DFT results

DFT (r2SCAN) predicts that heavily Bi-doped 4H-SiC (P6_3mc) with 2.78% substitution on the C sublattice (1.3×10²¹ cm⁻³) (periodically repeated neutral dopants, h site coordinated by 4 Si, r2SCAN lattice constants of the pristine host, site symmetry 3m, no SOC) (remark: not checked against measurements; another form is close in energy, and other methods may prefer it; the valence band edge is ill-defined) has a ΔE_VBM (doped − undoped, lowest sublevel, maj. spin) of -0.248 eV, a spectral weight of the lowest level of the split valence band edge (majority spin) of 68 %, a majority-spin VB edge shift (doped − undoped), second-lowest split level of 0.921 eV and a spectral weight of the next-to-lowest majority-spin level formed by the splitting of the top of the valence band of 25 %.
DFT (r2SCAN) gives heavily Te-doped 4H-SiC (P6_3mc) with 6.25% substitution on the C sublattice (3.0×10²¹ cm⁻³) (periodically repeated neutral dopants, h site coordinated by 4 Si, r2SCAN lattice constants of the pristine host, site symmetry 3m, no SOC) (remark: not checked against measurements; another form is close in energy, and other methods may prefer it; the valence band edge is ill-defined) a valence band edge shift due to doping (lowest split component) of -0.433 eV, a spectral weight of the lowest sublevel of the split valence band edge of 57 %, an energy of the second-lowest VBM-derived level in the doped crystal relative to the undoped VBM of 1.086 eV and a spectral weight of the second-lowest sublevel of the split valence band edge of 34 %.
TASK on r2SCAN geometries gives GaN:Si (P6_3mc, N_Si = 6.1×10²⁰ cm⁻³, substitutional on 1.39% of the N sublattice) (periodically repeated neutral dopants, lattice constants fixed at the undoped r2SCAN values, no SOC) (remark: not checked against measurements) a ΔE_VBM (doped − undoped, lowest sublevel, maj. spin) of -0.071 eV, a spectral weight of the lowest level of the split valence band edge (majority spin) of 74 %, a majority-spin VB edge shift (doped − undoped), second-lowest split level of 0.704 eV and a spectral weight of the next-to-lowest majority-spin level formed by the splitting of the top of the valence band of 17 %.
LAK on r2SCAN geometries gives GaN:Te (P6_3mc, N_Te = 9.2×10²⁰ cm⁻³, substitutional on 2.08% of the N sublattice) (periodically repeated neutral dopants, lattice constants fixed at the undoped r2SCAN values, no SOC) (remark: not checked against measurements) a valence band edge shift due to doping (lowest split component) of -0.344 eV, a spectral weight of the lowest sublevel of the split valence band edge of 14 %, an energy of the second-lowest VBM-derived level in the doped crystal relative to the undoped VBM of 0.095 eV and a spectral weight of the second-lowest sublevel of the split valence band edge of 80 %.
LAK on r2SCAN geometries gives ZnO:Si (P6_3mc, N_Si = 5.9×10²⁰ cm⁻³, substitutional on 1.39% of the Zn sublattice) (periodically repeated neutral dopants, lattice constants fixed at the undoped r2SCAN values, no SOC) (remark: not checked against measurements) a valence band edge shift due to doping (lowest split component) of -0.308 eV, a spectral weight of the lowest sublevel of the split valence band edge of 18 %, an energy of the second-lowest VBM-derived level in the doped crystal relative to the undoped VBM of 0.057 eV and a spectral weight of the second-lowest sublevel of the split valence band edge of 73 %.
TASK on r2SCAN geometries predicts that InGaZnO4 (R3m) with Al on 25% of the Zn sites (3.1×10²¹ cm⁻³) (crystal with Ga and Zn in separate layers, periodic array of neutral dopants, at the undoped r2SCAN lattice, no spin-orbit coupling) (remark: not checked against measurements; the valence band edge is ill-defined) has a valence band edge shift due to doping (lowest split component) of -0.945 eV, a spectral weight of the lowest sublevel of the split valence band edge of 14 %, an energy of the second-lowest VBM-derived level in the doped crystal relative to the undoped VBM of -0.425 eV and a spectral weight of the second-lowest sublevel of the split valence band edge of 50 %.
LAK on r2SCAN geometries gives the P63mc phase of GaN incorporating 2.7×10²¹ Ge atoms per cm³ in place of 6.25% of its N atoms (periodically repeated neutral dopants, lattice constants fixed at the undoped r2SCAN values, no SOC) (remark: not checked against measurements; the valence band edge is ill-defined) a ΔE_VBM (doped − undoped, lowest sublevel, maj. spin) of -0.153 eV, a spectral weight of the lowest level of the split valence band edge (majority spin) of 65 %, a majority-spin VB edge shift (doped − undoped), second-lowest split level of 1.934 eV and a spectral weight of the next-to-lowest majority-spin level formed by the splitting of the top of the valence band of 19 %.
LAK on r2SCAN geometries predicts that 3C-SiC (F-43m) with In on 3.12% of the C sites (1.5×10²¹ cm⁻³) (periodic array of neutral dopants, at the undoped r2SCAN lattice, no spin-orbit coupling) (remark: not checked against measurements) has a ΔE_VBM (doped − undoped, lowest sublevel, maj. spin) of -0.289 eV, a spectral weight of the lowest level of the split valence band edge (majority spin) of 80 %, a majority-spin VB edge shift (doped − undoped), second-lowest split level of 1.630 eV and a spectral weight of the next-to-lowest majority-spin level formed by the splitting of the top of the valence band of 15 %.